DFT results

Within optB88-vdW//rev-vdW-DF2, the elementary step SiHCH₃* → SiCH₃* + H* on the Si-terminated (011) surface of PtSi (axes b < a < c) (remark: not checked against measurements) is found to have a reaction energy (each species adsorbed separately) of -0.45 eV.
Within HSE06-D3(BJ)//r²SCAN+rVV10, the reaction O-H* + Ru(tmm)(CO)3 → O-Ru(CO)3(tmm·H)* (Ru(tmm)(CO)3 = tricarbonyl(trimethylenemethane)ruthenium) at a full inhibitor layer of butyl(dimethylamino)dimethylsilane (bound by SiMe2(nBu)(NMe2) + H* → SiC6H15* + C2H7N; 2.1 per nm²), less one molecule per cell, on a-SiO₂ (4.1 OH/nm²) (slab cell with a surface area of 1.45 nm²) (remark: not checked against measurements; one patch of a glass that a learned potential made; the slab has a lower form) is found to have a reaction energy (from the separated reactants to the adsorbed products) of -0.59 eV.
The reaction C (adatom) + Si (top layer) → C (top layer) + Si (adatom) (an adatom's exchange into the top layer) on clean Si(001)-2×1, strained by −3.0% in its plane (2.22 nm² cell) was studied in r²SCAN+rVV10 (remark: not checked against measurements), where its reaction energy equals -0.50 eV.
Within HSE06-D3(BJ)//r²SCAN+rVV10, the reaction O-H* + WCl5 → O-WCl4* + HCl at a full inhibitor layer of bis(dimethylamino)dimethylsilane (bound by SiMe2(NMe2)2 + H* → SiC4H12N* + C2H7N; 1.8 per nm²) on amorphous Al2O3 with 7.2 OH per nm² (1.11 nm² cell) (remark: not checked against measurements; one patch of a glass that a learned potential made; the slab has a lower form) is found to have a reaction energy (from the separated reactants to the adsorbed products) of -1.38 eV and a reaction energy (from the separated reactants to the separated products) of -1.42 eV.
the reaction Ir(chd)* + O* → Ir(cyclo[CH2CHCHCHCHCH])* + OH* on Ir(111) (chd: 1,3-cyclohexadiene) was studied in RPBE//rev-vdW-DF2 (remark: this method puts whole depositions too far uphill), where its reaction energy (each species adsorbed separately) equals 0.24 eV.
the reaction NH3* + O* → NH2* + OH* on Mo(111) was studied in r²SCAN+rVV10//rev-vdW-DF2 (remark: not checked against measurements), where its reaction energy (each species adsorbed separately) equals -0.16 eV.
the reaction Ru(hfac)2(CO)2* → Ru(CF3C(O)CC(CF3)O)(hfac)(CO)2* + H* on Ru(0001) (hfac: hexafluoroacetylacetonate) was studied in rev-vdW-DF2 (remark: this method puts whole depositions too far uphill), where its reaction energy (each species adsorbed separately) equals -1.00 eV.
Within optB88-vdW//r²SCAN+rVV10, the reaction Hf(NMe2)4 → Hf(NMe2)3* + NMe2* (Hf(NMe2)4 = tetrakis(dimethylamido)hafnium) at a full inhibitor layer of aniline (bound by aniline → aniline*; 1.8 per nm²) on clean platinum (111) surface (slab cell with a surface area of 1.67 nm²) (remark: not checked against measurements; other bonds change too; the inhibitors move aside, over an unknown barrier) is found to have a reaction energy (from the separated reactants to the adsorbed products) of -0.83 eV.
The reaction Mo(MeCp)(CO)2(NO) → Mo(MeCp)(CO)(NO)* + CO* (Mo(MeCp)(CO)2(NO) = dicarbonyl(methylcyclopentadienyl)(nitrosyl)molybdenum) on clean copper (111) surface (slab cell with a surface area of 0.88 nm²) was studied in r²SCAN+rVV10 (remark: not checked against measurements), where its reaction energy (from the separated reactants to the adsorbed products) equals -1.84 eV.
the reaction Ti(CH3NCH2)(N(CH3)2)3* → Ti(N(CH3)2)3* + CH3NCH2* on Si-terminated C54-TiSi2(111) was studied in rev-vdW-DF2 (remark: this method puts whole depositions too far uphill), where its reaction energy (each species adsorbed separately) equals -0.59 eV.
Within RPBE//r²SCAN+rVV10, the etch step *Ti + *OH + HCl(g) → *Ti-Cl + H2O(g) (HCl turning OH into H2O) on TiN(111), with a full layer of O in the places of the next N, and H on one O in three (0.93 nm² cell) (remark: not checked against measurements; a surface atom is also pulled from its site) is found to have a reaction energy (from the separated reactants to the separated products) of 1.26 eV and a reaction energy (from the separated reactants to the adsorbed products, before desorption) of 1.08 eV.
SiI₃CH₃* → SiI₂CH₃* + I* on the Si-terminated (101̄1) surface of hexagonal MoSi₂ was studied in optB88-vdW//rev-vdW-DF2 (remark: not checked against measurements; the surface itself rearranges), where its reaction energy (each species adsorbed separately) equals -1.21 eV.
the reaction CH3CH2CH2CH* → CH3CH2CH2C* + H* on Si-terminated tetragonal WSi2(112) was studied in rev-vdW-DF2 (remark: not checked against measurements), where its reaction energy (each species adsorbed separately) equals -0.38 eV.
Within RPBE//rev-vdW-DF2, the elementary step *NO → *N + *O on the Si-terminated (111) surface of NiSi₂ (remark: not checked against measurements; the surface itself rearranges) is found to have a reaction energy (each species adsorbed separately) of -1.35 eV.
Within rev-vdW-DF2, the elementary step SiF₂I* → SiFI* + F* at the Ni/Si-terminated (111) surface of NiSi (remark: not checked against measurements; the surface itself rearranges; an adsorbate has partly split) is found to have a reaction energy (each species adsorbed separately) of -0.44 eV.
Within rev-vdW-DF2, the reaction Mo(NH2)(CO)5* → Mo(CO)5* + NH2* on Mo/N-terminated β-Mo2N(001) (remark: this method puts whole depositions too far uphill) is found to have a reaction energy (each species adsorbed separately) of -1.36 eV.
Within RPBE//r²SCAN+rVV10, the etch step (*Ge)2SiF2 → the surface without it + SiF2(g) (SiF2 leaving; once the site has reacted with 1 F2; Ge in place of three of the site's Si neighbours) on Si(100)(2×1)-F, one F atop each dimer atom (A = 1.18 nm² per surface cell) (remark: r2SCAN+rVV10 missed its lab check on desorption) is found to have a reaction energy (to the separated products) of 1.50 eV and a desorption energy of the gaseous product of -0.13 eV.
The reaction [C2H3O2]* + Ru(tmm)(CO)3 → [C2H3O2]Ru(tmm)(CO)2* + CO (Ru(tmm)(CO)3 = tricarbonyl(trimethylenemethane)ruthenium) at a full inhibitor layer of acetic acid (bound by AcOH + OH* → C2H3O2* + H2O; 6.7 per nm²) on a-HfO₂ (6.7 OH/nm²) (slab cell with a surface area of 1.19 nm²) was studied in optB88-vdW//r²SCAN+rVV10 (remark: not checked against measurements; one patch of a glass that a learned potential made), where its reaction energy (from the separated reactants to the adsorbed products) equals 0.38 eV and its reaction energy (from the separated reactants to the separated products) equals 0.66 eV.
the surface reaction CH₂CCHCH* + O* ⟶ CH₂CCHC* + OH* on the Rh(111) slab was studied in r²SCAN+rVV10//rev-vdW-DF2 (remark: not checked against measurements; the slab's lower magnetic state isn't used), where its reaction energy (each species adsorbed separately) equals 0.20 eV.
Within rev-vdW-DF2//r²SCAN+rVV10, the reaction BH3(g) + H* → BH2* + H2(g) (exchange with a surface group; the two bonds swap partners) at a surface Ge atom next to Si on hydrogen-passivated silicon (001) surface with 2×1 periodicity (lateral cell area of 2.36 nm²) (remark: not checked against measurements) is found to have a reaction energy (from the separated reactants to the separated products) of -0.22 eV.
Within RPBE//rev-vdW-DF2, the reaction Al(N(CH3)2)2(Cp)* → Al(N(CH3)2)2* + (Cp)* on Al-terminated θ-CuAl2(001) (remark: this method puts whole depositions too far uphill) is found to have a reaction energy (each species adsorbed separately) of -0.17 eV.
The reaction N-H* + Hf(MeCp)2Me(OMe) → N-Hf(MeCp)2(OMe)* + CH4 (Hf(MeCp)2Me(OMe) = methoxo(methyl)bis(methylcyclopentadienyl)hafnium) at a full inhibitor layer of acetylacetone (enol) (bound by Hacac + NH2* → C5H7O2* + NH3; 3.4 per nm²), less one molecule per cell, on a-Si₃N₄ surface bearing 4.3 NH₂ groups and 4.3 NH groups per nm² (slab cell with a surface area of 1.16 nm²) was studied in r²SCAN+rVV10 (remark: not checked against measurements; its edge-sharing tetrahedra may be unusually reactive; one patch of a glass that a learned potential made; the separated products may be too high; the slab has a lower form), where its reaction energy (from the separated reactants to the separated products) equals -0.09 eV.
Within rev-vdW-DF2, the reaction MoH2Cp2* + H* → MoH2(Cp)* + CpH* on Si-terminated Mo3Si(110) (remark: this method puts whole depositions too far uphill) is found to have a reaction energy (each species adsorbed separately) of -1.61 eV.